First-principles data

[transition-state theory on r2SCAN+rVV10] bare W(110), reaction CH3O3S* + H2O → MeSO3H + OH* at a full inhibitor layer of methanesulfonic acid (bound by MeSO3H → CH3SO3* + ½ H2; 6.1 per nm²), 1.48 nm² cell, gas at 10 Pa (remark: this method missed its lab check on layers' densities and losses; a higher saddle may lie on the way; a lower path may exist; includes a rearrangement of the surface; the loss may only thin the layer; the top comes before the co-reactant splits): log10 of the net rate per site in s⁻¹ at 150 °C, for this reaction in the absence of competing ones = -10.3, log10 of the net rate per site in s⁻¹ at 250 °C, for this reaction in the absence of competing ones = -6.0, log10 of the net rate per site in s⁻¹ at 350 °C, for this reaction in the absence of competing ones = -4.4, log10 of the net rate per site in s⁻¹ at 450 °C, for this reaction in the absence of competing ones = -3.7
[transition-state theory on r2SCAN+rVV10] OH-terminated amorphous SiO2 (4.1 OH nm⁻²), reaction O-H* + SiPh(OMe)3 → O-SiPh(OMe)2* + MeOH (SiPh(OMe)3 = trimethoxy(phenyl)silane), surface cell area 1.45 nm², p = 10 Pa (remark: this method missed its lab check on sticking probabilities; one patch of a glass that a learned potential made; the slab has a lower form): log10 of the net rate per site in s⁻¹ at 150 °C, for this reaction in the absence of competing ones = -4.6, log10 of the net rate per site in s⁻¹ at 250 °C, for this reaction in the absence of competing ones = -4.3, log10 of the net rate per site in s⁻¹ at 350 °C, for this reaction in the absence of competing ones = -4.5, log10 of the net rate per site in s⁻¹ at 450 °C, for this reaction in the absence of competing ones = -4.6
[transition-state theory on optB88-vdW//r2SCAN+rVV10] amorphous Al2O3 surface of 7.2 OH/nm² carrying the O-WCl4* product of the WCl5 step O-H* + WCl5 → O-WCl4* + HCl, reaction WCl4* + H2 → WHCl3* + HCl, surface cell area 1.11 nm², p = 10 Pa (remark: not checked against measurements; one patch of a glass that a learned potential made; the precursor's own reaction is doubtful; the slab has a lower form): log10 of the net rate per site in s⁻¹ at 150 °C, for this reaction in the absence of competing ones = -10.0, log10 of the net rate per site in s⁻¹ at 250 °C, for this reaction in the absence of competing ones = -7.6, log10 of the net rate per site in s⁻¹ at 350 °C, for this reaction in the absence of competing ones = -6.0, log10 of the net rate per site in s⁻¹ at 450 °C, for this reaction in the absence of competing ones = -4.8
[transition-state theory on r2SCAN+rVV10] Cu2O(100) with 5.6 bridging OH per nm² (a model of copper's native oxide), reaction HfCl4 → HfCl3* + Cl* at a full inhibitor layer of (dimethylamino)trimethylsilane (bound by SiMe3(NMe2) + H* → SiC3H9* + C2H7N; 2.8 per nm²), 1.43 nm² cell, gas at 10 Pa (remark: not checked against measurements; a product has no bond to the surface, and might desorb; a surface atom is drawn up, over an unknown barrier; with estimated vibrations): log10 of the net rate per site in s⁻¹ at 150 °C, for this reaction in the absence of competing ones = -8.8, log10 of the net rate per site in s⁻¹ at 250 °C, for this reaction in the absence of competing ones = -7.4, log10 of the net rate per site in s⁻¹ at 350 °C, for this reaction in the absence of competing ones = -6.5
[transition-state theory on optB88-vdW//r2SCAN+rVV10] disordered RuO2/Ru(0001) with 3.8 OH nm⁻², a stand-in for ruthenium's native oxide, reaction BuSH → SBu* + H* (by S-H scission; BuSH = butanethiol), surface cell area 1.57 nm², p = 10 Pa (remark: r2SCAN+rVV10 missed its lab check on sticking probabilities; its electronic state is in doubt; one patch of a glass that a learned potential made; the product can fall back, so it assumes a further step that takes 1 s): log10 of the net rate per site in s⁻¹ at 150 °C, for this reaction in the absence of competing ones = -2.4, log10 of the net rate per site in s⁻¹ at 250 °C, for this reaction in the absence of competing ones = -2.0, log10 of the net rate per site in s⁻¹ at 350 °C, for this reaction in the absence of competing ones = -3.5, log10 of the net rate per site in s⁻¹ at 450 °C, for this reaction in the absence of competing ones = -5.0
[transition-state theory on optB88-vdW//r2SCAN+rVV10] clean Ru(0001), reaction Ru(dmpd)2 → C14H21Ru* + H* (by C-H scission; Ru(dmpd)2 = bis(2,4-dimethylpentadienyl)ruthenium) at a full inhibitor layer of (dimethylamino)trimethylsilane (bound by SiMe3(NMe2) → SiC5H14N* + ½ H2; 1.9 per nm²), surface cell area 1.57 nm², p = 10 Pa (remark: not checked against measurements; an unconfirmed saddle; assumes that the H is carried off; the inhibitors move aside, over an unknown barrier; with estimated vibrations): log10 of the net rate per site in s⁻¹ at 150 °C, for this reaction in the absence of competing ones = -9.1, log10 of the net rate per site in s⁻¹ at 250 °C, for this reaction in the absence of competing ones = -7.9, log10 of the net rate per site in s⁻¹ at 350 °C, for this reaction in the absence of competing ones = -7.0
[transition-state theory on r2SCAN+rVV10] clean Cu(111), reaction [C5H7O2]* + Ru(tmm)(CO)3 → [C5H7O2]Ru(tmm)(CO)2* + CO (Ru(tmm)(CO)3 = tricarbonyl(trimethylenemethane)ruthenium) at a full inhibitor layer of acetylacetone (enol) (bound by Hacac → C5H7O2* + ½ H2; 2.7 per nm²), surface cell area 1.48 nm², p = 10 Pa (remark: not checked against measurements; from a constrained structure, not a true saddle; the final products' energy is unknown; with estimated vibrations): log10 of the net rate per site in s⁻¹ at 150 °C, for this reaction in the absence of competing ones = -21.5, log10 of the net rate per site in s⁻¹ at 250 °C, for this reaction in the absence of competing ones = -17.5, log10 of the net rate per site in s⁻¹ at 350 °C, for this reaction in the absence of competing ones = -14.6
[transition-state theory on r2SCAN+rVV10] β-Si3N4(0001) with surface group densities of 6.0 nm⁻² (OH) and 6.0 nm⁻² (NH), reaction OH* + BuSH → SBu* + H2O (BuSH = butanethiol), surface cell area 1.50 nm², p = 10 Pa (remark: this method missed its lab check on sticking probabilities; the slab has a lower form): log10 of the net rate per site in s⁻¹ at 150 °C, for this reaction in the absence of competing ones = -23.8, log10 of the net rate per site in s⁻¹ at 250 °C, for this reaction in the absence of competing ones = -19.6, log10 of the net rate per site in s⁻¹ at 350 °C, for this reaction in the absence of competing ones = -16.7, log10 of the net rate per site in s⁻¹ at 450 °C, for this reaction in the absence of competing ones = -14.6